{"compound": "L11 CuNi(011̄2) surface", "method": "r²SCAN", "remark": "on (01−12), N next to Ni, H to Cu and Ni", "dissociative chemisorption energy of NH₃ with fragments on neighbouring sites at the r²SCAN level [eV]": -1.04}
{"compound": "HgLiAsO₄(100) surface", "space_group": "I4̄", "method": "r²SCAN+rVV10", "semilocal electron affinity χ = E_vac − EC [eV]": 5.89, "ionization energy (IE) calculated with a semilocal XC functional [eV]": 8.01}
{"compound": "AgY₄Te", "space_group": "Pnma", "method": "r²SCAN+rVV10", "remark": "the magnetic order is undecided", "maximum local moment m_max [μB]": 0.17, "magnetisation μ0M [T]": 0.00, "spin polarization ratio at the Fermi energy (absolute value) [%]": 0.00, "E(lowest non-FM order) − E(FM) [meV per magnetic atom]": -1}
{"compound": "Hg₇Ca₂", "space_group": "P3̄m1", "method": "r²SCAN", "density ρ [g/cc]": 11.20, "energy above the lowest-energy combination of other phases [meV per atom]": 26, "energy of cohesion [eV atom⁻¹]": 1.18, "DOS(EF) [per eV per atom]": 0.30}
{"compound": "NiBaO₂(010) surface", "space_group": "Cmcm", "method": "RPBE", "H adsorption energy (RPBE) [eV]": -0.07, "O adsorption energy (RPBE) [eV]": 1.85, "hydrogen adsorption energy minus oxygen adsorption energy calculated with the RPBE functional [eV]": -1.91}
{"compound": "ferberite (FeWO4)", "space_group": "P2/c", "method": "HSE", "computed electronic band gap [eV]": 2.01}
{"compound": "BiSbTe", "space_group": "P3m1", "method": "r²SCAN+rVV10", "density ρ [g/cc]": 7.59, "energy above the lowest-energy combination of other phases [meV per atom]": 8, "energy of cohesion [eV atom⁻¹]": 2.76, "DOS(EF) [per eV per atom]": 0.04}
{"compound": "Hf₂Ge(001) surface", "space_group": "I4/mcm", "method": "GGA-PBEsol", "specific surface energy [J/m^2]": 2.29}
{"compound": "Fe₄Y₃HoGe₈O₂₈", "space_group": "P1", "method": "r²SCAN+U", "remark": "4f moments left out", "maximum local moment m_max [μB]": 4.01, "magnetisation μ0M [T]": 0.00, "E(lowest non-FM order) − E(FM) [meV per magnetic atom]": -18}
{"compound": "Ca3Ga2Sn3O12", "space_group": "I41/acd", "method": "r²SCAN", "remark": "with most of the surface rearranged", "elongation of the Wulff shape": 1.1, "flatness of the minimum-surface-energy crystal shape": 1, "average surface energy γ_avg of the Wulff particle [J/m^2]": 1.49, "formation energy of a 5 nm nanoparticle [eV atom⁻¹]": -2.248}
{"compound": "SrO3", "space_group": "Aea2", "system": "N on O's site", "method": "r²SCAN, against HSE06's band edges", "position of the defect's donor level below E_CBM [eV]": 3.32, "acceptor ionization energy ΔEA from the valence band edge [eV]": 3.09, "deepest defect energy level (above the VBM or below the CBM, whichever is closer) [eV]": 1.39}
{"compound": "NaYMo2O8", "space_group": "I-4", "method": "r²SCAN", "enthalpy of formation [eV atom⁻¹]": -2.62}